A V_Co^0 center in CoMnY (Imma) (36-atom cell, from the pure elements) was studied in DFT-PBEsol, where its E_form equals 2.35 eV.
A V_Sn^0 center (4-fold site) in gamma-Sn3N4 (28-atom cell, Sn-rich) was studied in PET-OMat-S (machine-learned potential), where its E_form equals 7.38 eV.
Within DFT-PBEsol, a neutral In-on-Al antisite (site 1 of 3) in InAl3N3P (Cm) (24-atom cell, from the pure elements) is found to have an E_form of 1.79 eV.
A neutral Li interstitial in Ge2Si3C3Sn2 (P3m1) (30-atom cell, from the pure elements) was studied in r2SCAN+rVV10 (remark: doubtful: it includes the strain energy of another functional's geometry), where its E_form equals 0.76 eV.
Within PBE+D3(BJ), a Se_Pt^0 center in CdI2-type PtSe2 (27-atom cell, Pt-rich) is found to have an E_form of 2.20 eV.
A V_O^0 center (site 2 of 2) in ordered Hf0.5Zr0.5O2 (P-4m2) (under -0.75% of biaxial strain in the (001) plane, 24-atom cell, from the pure elements) was studied in DFT (LDA), where its E_form equals 6.62 eV.
A Ru_B^0 center (6-fold site) in Ru2B3 (P63/mmc) (40-atom cell, B-rich) was studied in DFT (LDA), where its E_form equals 8.23 eV.
Within PET-OMAD-S (machine-learned potential), a V_Te^0 center (next to 1 Cd and 3 Hg) in Hg2CdTe3 (P3m1) (24-atom cell, from the pure elements) is found to have an E_form of 1.44 eV.
A V_C^0 center (site 1 of 2) in CSi2 (P3m1) (24-atom cell, C-rich) was studied in DFT-PBEsol (remark: doubtful: the cells may differ in a second way, such as a distortion that only some of them made, so their differences needn't come from the stated change), where its E_form equals 0.83 eV.
Within DFT (r2SCAN), a neutral W-on-Mo antisite in W7Mo (P-4m2) (32-atom cell, Mo-rich) is found to have an E_form of -0.10 eV.
Within MACE-MPA-0 (machine-learned potential), a V_N^0 center (site 1 of 2) in β-Si3N4 (P63/m) (42-atom cell, Si-rich) is found to have an E_form of 2.50 eV.
Experiment gives C (graphite, P63/mmc) a vacancy formation energy of 7 eV (experimental estimate). A V_C^0 center in body-centered tetragonal C (32-atom cell, from the pure elements) was studied in SevenNet-l3i5 (machine-learned potential), where its E_form equals 4.97 eV.
A V_Se^0 center (site 1 of 3) in a sheet of ordered GeS0.5Se1.5 (36-atom cell, from the pure elements) was studied in PBE+D3 (remark: doubtful: it includes the strain energy of another functional's geometry), where its E_form equals 0.08 eV.
A N_C^0 center in Zr3HfCN3 (Amm2) (32-atom cell, from the pure elements) was studied in DFT-PBEsol, where its E_form equals -1.74 eV.
Within PET-OMat-S (machine-learned potential), a neutral Ga vacancy in GaP (R-3m) (28-atom cell, Ga-rich) is found to have an E_form of 2.59 eV.
A V_Se^0 center (site 4 of 7) in ordered Sn0.125Ge0.875S0.125Se0.875 (Pm) (32-atom cell, from the pure elements) was studied in PET-OMAD-S (machine-learned potential) (remark: doubtful: it includes the strain energy of another functional's geometry), where its E_form equals 1.62 eV.
A neutral Cu vacancy in CuCrS2 (R3m) (28-atom cell, from the pure elements) was studied in DFT (LDA) (remark: doubtful: it includes the strain energy of another functional's geometry), where its E_form equals 0.24 eV.
Within DFT-PBEsol, a V_P^0 center (site 3 of 6) in Al5GaP6 (P1) (48-atom cell, from the pure elements) (remark: doubtful) is found to have an E_form of 4.04 eV.
A Ti_Co^0 center in Co4NbTi (F-43m) (24-atom cell, from the pure elements) was studied in DFT-PBEsol, where its E_form equals 0.01 eV.
A V_O^0 center in spinel Rh2MgO4 (28-atom cell, from the pure elements) was studied in DFT (r2SCAN), where its E_form equals 3.57 eV.
A V_Ge^0 center (site 2 of 2) in GeSi5 (P3m1) (48-atom cell, Si-rich) was studied in DFT-PBE, where its E_form equals 3.33 eV.
A neutral Zr vacancy in Zr3O (P6322) (24-atom cell, Zr-rich) was studied in MACE-MPA-0 (machine-learned potential), where its E_form equals 2.41 eV.
A Se_Mo^0 center (site 1 of 4) in ordered MoS0.25Se1.75 (P3m1) (36-atom cell, from the pure elements) was studied in DFT (LDA) (remark: doubtful: it includes the strain energy of another functional's geometry), where its E_form equals 5.03 eV.
A Zr_Ti^0 center in ordered Zr0.5Ti0.5N (R-3m) (32-atom cell, from the pure elements) was studied in revTPSS (remark: doubtful: it includes the strain energy of another functional's geometry), where its E_form equals -0.12 eV.
Within DFT-PBE, a neutral O vacancy (next to 1 Si) in SnGe2SiO8 (Pmmm) (36-atom cell, from the pure elements) is found to have an E_form of 3.31 eV.
Within DFT-PBE, a neutral O vacancy in hexagonal Ag2O (P-3m1) (27-atom cell, O-rich) is found to have an E_form of -0.43 eV.
Within DFT-PBE, a P_As^0 center (site 2 of 2) in ordered In0.8Ga0.2P0.6As0.4 (Cm) (30-atom cell, from the pure elements) is found to have an E_form of -0.03 eV.
Within DFT (r2SCAN), a V_Fe^0 center (next to 4 Fe and 4 Mn) in Fe3Mn (P4/mmm) (32-atom cell, Fe-rich) (remark: doubtful: it includes the strain energy of another functional's geometry) is found to have an E_form of 2.39 eV.
A neutral Ge-on-Sn antisite in SnGeO2 (P4/nmm) (32-atom cell, from the pure elements) was studied in DFT (LDA) (remark: doubtful: it includes the strain energy of another functional's geometry), where its E_form equals 0.48 eV.
A V_As^0 center in Nb2CAs MAX phase (P63/mmc) (32-atom cell, from the pure elements) was studied in DFT-PBEsol, where its E_form equals 2.48 eV.
An O_i^0 center in Al2GaYN4 (P3m1) (32-atom cell, from the pure elements) was studied in DFT (LDA) (remark: doubtful: it includes the strain energy of another functional's geometry), where its E_form equals -1.47 eV.
Within DFT-PBE, a neutral Fe-on-N antisite in MnFe7N2 (P4/mmm) (40-atom cell, from the pure elements) is found to have an E_form of 4.30 eV.